Calculated properties

Within r2SCAN, PbNb2O6 (C2/m) is found to have a conduction-band effective mass of 1.00 m_e.

Hf2MoIn (P4/mmm, No. 123) was studied in SCAN+rVV10, where its volume equals 19.5 Å^3/atom.

Within HSE06, KRbMg3GeP4 (P2, No. 3) is found to have a theoretical band gap Eg of 1.64 eV.

Within PBEsol, ZnIn4P4Se (R3m) is found to have a volume of 24.9 Å^3/atom.